| formula | symmetry | case | functional | remark | result |
|---|---|---|---|---|---|
| Au₄H₄SeS₃ | Cm, No. 8 | (100) in-plane biaxial strain of -1.6% | ωB97X | - | calculated band-gap energy 6.34 eV |
| In₂BAlSb₄ | Pm, No. 6 | - | DFT-r2SCAN | - | crystallographic density D_x 5.359 g/cm³; mean nearest-neighbor separation 2.531 Å; unit cell dimension a 7.538 Å; unit cell dimension b 4.329 Å; c 7.604 Å; lattice parameter β (conventional cell) 109.6 degrees |
| hexagonal MoP | - | (11-20) in-plane biaxial strain of -1% | DFT-PBEsol | - | intrinsic resistivity at 300 K 9.8 micro-ohm cm |
| SrIrCuZn | R3m | -1% uniaxial strain along [1-100] | PBEsol+SOC | - | DOS within ~0.2 eV of E_F 0.445 states/eV per atom; ⟨v_F⟩ 4.456 10⁵ m/s |
| antiperovskite Sr3SnO | Pm-3m | - | MACE-MPA-0 (machine-learned potential) | - | V/N 27.5 Å3/atom |
| BaCa₃Sn₂Bi₂ | Fmmm, No. 69 | - | PET-OMat-S (machine-learned potential) | doubtful: the cell and its end members may not have kept one structure | mixing energy relative to Ca₂SnBi and Ba₂SnBi in the P4/mmm structure 42.80 meV/atom |
| MgPb₂S₂Se | Immm, No. 71 | - | DFT-PBEsol | without LO-TO splitting | ω_max(Γ) 216 cm-1 |
| stannite-type Cu₂CdSnTe₄ | - | - | PET-OMat-S (machine-learned potential) | - | lowest Γ-point phonon frequency excluding acoustic modes (imaginary reported as negative) 39.46 cm-1 |
| WCoPt | Imm2 | - | DFT-HSE06 | - | calculated band-gap energy 0.00 eV |
| Sn₂S | P6₃/mmc, No. 194 | - | DFT-HSE06 | - | calculated band-gap energy 0.00 eV |
| CdBeSSe | P3m1 | - | r2SCAN+D3(BJ) | - | formation energy per atom -0.83 eV per atom |
| LiHgBiF6 | P3 | +0.5% uniaxial strain along [0001] | DFT-r2SCAN | - | strain averaged over the two transverse directions -0.208 % |